Calculated properties

compound & case & theory & remark & result \\
\hline
clean TiN(100) & tricarbonyl(trimethylenemethane)ruthenium adsorbed on a full inhibitor layer of thiophene (bound by thiophene → C4H3S* + ½ H2; 3.9 per nm²), less one molecule per cell,, supercell area of 1.78 nm² & transition-state theory on rev-vdW-DF2//r2SCAN+rVV10 & not checked against measurements; with estimated vibrations & activation energy for molecular desorption from the Arrhenius equation at 250 °C 0.93 eV; common logarithm of k_des in s⁻¹ for the molecularly adsorbed species leaving intact at 150 °C 6.3; common logarithm of k_des in s⁻¹ for the molecularly adsorbed species leaving intact at 250 °C 8.5; common logarithm of k_des in s⁻¹ for the molecularly adsorbed species leaving intact at 350 °C 9.9 \\
wurtzite GaN with 41.7% Sc on the cation sublattice & (0001) thin film under 0% biaxial strain, one quasirandom Ga28Sc20N48 supercell, monodomain state & LDA & the same calculation in r2SCAN+rVV10 missed its lab check & piezoelectric charge constant d33,f of a clamped film, perpendicular to the film plane 10.81 pm/V \\